Calculated properties

We ran ωB97M-V/C-PCM//B3LYP-D4 on Ga-As bond breaking by HF(aq) in GaAs modeled as a Ga(OH)₂(H₂O)-AsH₂ cluster (6 further explicit waters, etchant at 1 mol/L, a path on which the metal first binds the new group) (remark: this method missed its lab check; in ωB97M-V/SMD it lies below a neighboring minimum, so is no barrier from that side; includes the metal's uptake of water; the metal may hold too few waters) and found that its free energy at 25 °C of the third activated complex (cleavage of the Ga-As bond) with the separated reactants taken as zero is -3.4 kJ/mol.

When the band of the bend of OH bonded to two La (mixed with the bend of OH bonded to three La; the 3rd highest in wavenumber of 3 such; one mode per cell) at the reacting site before the step O-H* + HfCl4 → O-HfCl3* + HCl on hydroxyl-covered (0001) facet of hexagonal-phase La₂O₃ (10.0 OH/nm²) (1.2 nm² cell) is calculated with r2SCAN+rVV10 (remark: such values missed their lab check in r2SCAN+rVV10; one of several forms of this termination), the harmonic frequency ω is 465 cm^-1 and the ν̃_harm with H replaced by ²H is 364 cm^-1.

When an interstitial Ge in PSG, P/Si = 0.125 (charge 0, mean over cells) is calculated with HSE06 on r2SCAN geometries (remark: not checked against measurements; the glass is a bond-switching model; a lower path may be missing), the diffusion barrier for 10 Å of travel starting at the global-minimum site is 2.49 eV.

When the (Oᵢ + Oᵢ) complex in beta-silicon nitride (net spin 0 μB at charge 0 and 1 μB at charge -1, in a metastable form at charge -1) is calculated with r²SCAN (remark: a lower electronic state was found; such energies were too low in their lab check), the vertical transition energy for radiative electron capture, initial charge state 0 is 2.15 eV, the vertical excitation energy from the defect level to the CBM, initial charge state -1 is 4.61 eV, the Eem for hole capture at q = -1 (vertical, if radiative) is 0.38 eV and the vertical photoionization energy for hole emission from charge state 0 is 2.84 eV.